1. clean Co(0001) surface, surface Co atom (bonded to 9 Co, and to F of the adsorbate; level with the adsorbate-free surface's top heavy atom; one of 6 alike) beside the adsorbed product of the step WF5* → WF4* + F* (earlier: WF6 dissociates at its bond to F), surface concentration Γ = 1.19 nm⁻²: RPBE ΔSCF on r2SCAN+rVV10 geometries (remark: its lab check passed, but had no case like this; its calibration, in a metal, may not carry over; the product may have lower forms; about the mean of a spin-split line) core-level Co 2p3/2 binding energy (from the Fermi level, calibrated to one measured line) 778.09 eV